First-principles data

| formula | method | remark | bond dissociation enthalpy at 298 K [kJ/mol] |
|---|---|---|---|
| gas-phase reaction GaMe2(OH) → GaMe2 + OH | CCSD(T)//PBE0-D3(BJ) | not checked against measurements | 462.3 |